First-principles data

[HSE06 ΔSCF on r2SCAN+rVV10 geometries] bare Si(100), with buckled dimers (p(2×2)), Cl atom (in Cl4Ta; bonded to Ta, and to Si of the surface) of reacted TaCl5 (split into Cl4Ta (on Si) and Cl (on Si)), coverage 0.85 per nm² (remark: not checked against measurements; other products may be lower): Cl 2p3/2 XPS chemical shift from gas-phase TaCl5 (reference averaged over its chemically distinct Cl atoms bonded to Ta) = -1.35 eV
[HSE06 ΔSCF on r2SCAN+rVV10 geometries] bare, unpassivated (0001) surface of the α polymorph of Al2O3, Cl atom (in Cl5Si2; bonded to Si; one of 2 alike) of reacted Si2Cl6 (split into Cl5Si2 (on Al and O) and Cl (on Al)), θ = 0.73 nm⁻² (remark: not checked against measurements; other products may be lower): Cl 2p3/2 binding energy shift relative to Cl bonded to Si in gas-phase Si2Cl6 = -1.98 eV